Simulation summary

interstitial H near the interface of nitrided SiO2 on the polar faces of 4H-SiC (1.0 Å into the amorphous SiO2 from interface 2, the C face, (000-1), of 4H-SiC against nitrided SiO2, bonded to 1 O at charge +1, bonded to 1 O at charge -1) was studied in HSE06 hybrid DFT (remark: one site in one model; the H stays a proton, with its electrons on the stack's own atoms; this method missed its lab check), where its isotropic part of the C-13 hyperfine tensor on the atom with the most spin, charge state 0 equals 117.2 MHz.